DFT results

[r²SCAN] Co3Ni2Pt3 [No. 71]: C44 = 147 GPa, C55 = 126 GPa, C66 = 123 GPa
[r²SCAN] Nd2(C2O4)(HPO3)2·4H2O [No. 2]: C44 = 15.3 GPa, C55 = 14.0 GPa, C66 = 21.9 GPa, C14 = -0.8 GPa, C15 = 6.6 GPa, C16 = -8.2 GPa
[r²SCAN+U+rVV10] VO(SeO3)·H2O [No. 2]: C11 = 72.6 GPa, C12 = 25.7 GPa, C13 = 18.3 GPa, C22 = 141 GPa, C23 = 18.7 GPa, C33 = 161 GPa
[r²SCAN+rVV10] YAg3Sc2Te6 [No. 12]: C44 = 11.4 GPa, C55 = 12.2 GPa, C66 = 28.9 GPa, C15 = -4.6 GPa, C25 = 3.8 GPa, C35 = -0.8 GPa
[r²SCAN] Y2Cu3Zn4 [No. 69] (remark: elastically unstable): C11 = 137 GPa, C12 = 72.4 GPa, C13 = 38.2 GPa, C22 = 127 GPa, C23 = 53.8 GPa, C33 = 178 GPa
[r²SCAN+U] Mg2CrV3O8 [R-3]: C11 = 289 GPa, C12 = 134 GPa, C13 = 119 GPa, C33 = 294 GPa, C44 = 61.3 GPa, C14 = 17.8 GPa
[r²SCAN] BaNiGa3 [No. 63]: C44 = 34.2 GPa, C55 = 35.1 GPa, C66 = 37.6 GPa
[r²SCAN] K2Li(NH2)3 [No. 84]: C11 = 34.8 GPa, C12 = 11.5 GPa, C13 = 13.1 GPa, C33 = 30.5 GPa, C44 = 10.5 GPa, C66 = 14.2 GPa
[r²SCAN] Zn3ScAlO6 [R3m]: C11 = 262 GPa, C12 = 136 GPa, C13 = 120 GPa, C33 = 298 GPa, C44 = 48.5 GPa, C14 = -3.6 GPa
[r²SCAN+rVV10] La4SnBiSe2 [No. 10]: C46 = 19.7 GPa
[r²SCAN] beta-Li3AsO4: C11 = 127 GPa, C12 = 52.1 GPa, C13 = 39.9 GPa, C22 = 127 GPa, C23 = 37.1 GPa, C33 = 129 GPa
[r²SCAN] Sr5Nb4O15 [No. 165]: C11 = 255 GPa, C12 = 105 GPa, C13 = 77.4 GPa, C33 = 185 GPa, C44 = 62.2 GPa, C14 = 17.3 GPa
[r²SCAN] CaMgAu4Zn2 [No. 166]: C11 = 144 GPa, C12 = 76.7 GPa, C13 = 53.6 GPa, C33 = 66.2 GPa, C44 = 24.1 GPa, C14 = -18.3 GPa
[r²SCAN] NaLiSi2O5·2H2O [No. 15]: C11 = 120 GPa, C12 = 40.2 GPa, C13 = 26.7 GPa, C22 = 88.1 GPa, C23 = 21.0 GPa, C33 = 104 GPa
[r²SCAN] Pd4Ge3Si [No. 6]: C11 = 209 GPa, C12 = 123 GPa, C13 = 102 GPa, C22 = 165 GPa, C23 = 126 GPa, C33 = 205 GPa
[r²SCAN] Ca2Ir2Ge [No. 15]: C44 = 34.5 GPa, C55 = 48.4 GPa, C66 = 56.0 GPa, C15 = -25.2 GPa, C25 = -3.0 GPa, C35 = -13.5 GPa
[r²SCAN+rVV10] Ba2GaAl [No. 160]: C11 = 60.1 GPa, C12 = 9.9 GPa, C13 = 2.9 GPa, C33 = 34.8 GPa, C44 = 1.9 GPa, C14 = 1.4 GPa
[r²SCAN+rVV10] Ba2LaGeS5 [No. 36]: C11 = 120 GPa, C12 = 29.1 GPa, C13 = 31.0 GPa, C22 = 58.0 GPa, C23 = 29.7 GPa, C33 = 50.6 GPa
[r²SCAN] Y2In3Sn3 [No. 47]: C44 = 26.5 GPa, C55 = 19.5 GPa, C66 = 24.3 GPa
[r²SCAN] CaNi2In2 [No. 12]: C44 = 44.6 GPa, C55 = 26.6 GPa, C66 = 23.4 GPa, C15 = -4.3 GPa, C25 = 2.7 GPa, C35 = -12.7 GPa
[r²SCAN+rVV10] Sr2Si2Se5 [No. 14]: C11 = 63.2 GPa, C12 = 22.4 GPa, C13 = 26.9 GPa, C22 = 75.5 GPa, C23 = 22.3 GPa, C33 = 59.0 GPa
[r²SCAN] La9In2Al [No. 123]: C11 = 58.9 GPa, C12 = 24.8 GPa, C13 = 25.1 GPa, C33 = 59.7 GPa, C44 = 24.9 GPa, C66 = 25.4 GPa
[r²SCAN] Ag4InBi [No. 216]: C11 = 93.8 GPa, C12 = 68.1 GPa, C44 = 26.4 GPa
[r²SCAN+U] hexagonal HoMnO3 [No. 185]: C11 = 236 GPa, C12 = 118 GPa, C13 = 132 GPa, C33 = 339 GPa, C44 = 103 GPa